DFT results

compound  symmetry  case  functional  maximum long-time d-shell magnetic moment in the paramagnetic phase [μ_B]  largest equal-time local magnetic moment of any d shell [μ_B]  quasiparticle mass enhancement factor m*/mb
SrRhBi(010) slab  P2_1/m  thickness t = 4.5 Å  PBEsol+DMFT  0.109  1.071  1.101